Calculated properties

With optB88-vdW, we obtain for a neutral Pd vacancy in PdHF6 [C2/m] (32-atom cell) a DOS within ~0.4 eV of E_F of 0.844 states/eV per atom.

With r²SCAN, we obtain for the (11-20) surface of Sc4RhInGa2 intermetallic [R-3m] (4.7-Å-thick slab) a DOS within ~0.2 eV of E_F of 0.892 states/eV per atom.

Calculations on a neutral silicon vacancy (next to 3 Ge and 1 Sn) in Sn4Ge9Si3 [P1] (32-atom cell, chemical potentials of the pure elements) with r2SCAN+D3(BJ) (remark: doubtful: it includes the strain energy of another functional's geometry) yield a ΔE_f of 1.52 eV.

With mBEEF, we obtain for Y4GaAsS2 [P2/m] a DOS within ~0.4 eV of E_F of 0.279 states/eV per atom.

With HSE06, we obtain for the CdSbO2Cl(010) surface [P2_1/m] (12.0-Å-thick slab) a CBM depth below vacuum of 2.98 eV.

Calculations on antimony incorporated on the niobium sublattice in rocksalt NbC [Fm-3m] (sublattice concentration 1/16) with PBEsol yield a DOS within ~0.4 eV of E_F of 0.350 states/eV per atom.

Calculations on silver incorporated on the copper sublattice in ZnCu2GeTe4 [I-42m] (sublattice concentration 1/8) with PET-MAD-S 1.6 (machine-learned potential) yield a substitutional energy of 0.21 eV.

With rMS-RPBEl, we obtain for Cd substituting for In (site 4 of 5) in In5GaP2Sb4 [Pmm2] (1 in 10) a calculated energy gap between occupied and unoccupied states of 0.000 eV.

With LDA, we obtain for the (100) surface of indium phosphide InP [P4_2/mnm] (10.8-Å-thick slab) (remark: doubtful: it includes the strain energy of another functional's geometry) a surface energy of 0.55 J m⁻². In the lab, InP (F-43m) shows a surface energy of 0.86 J/m² (single crystal, (110) face, indentation bend fracture).

With r2SCAN+D3(BJ)-ATM, we obtain for the (001) surface of SrZn intermetallic [Pnma] (12.4-Å-thick slab) (remark: doubtful) a DOS within ~0.2 eV of E_F of 0.829 states/eV per atom.

With PBEsol, we obtain for Zn2Ag3CuSi2S8 [C2] a formation energy of -0.54 eV/atom.

Calculations on Zr2Sn3PtSe6Te6 [Cm] with r2SCAN+D3(BJ) yield a formation energy of -0.61 eV/atom.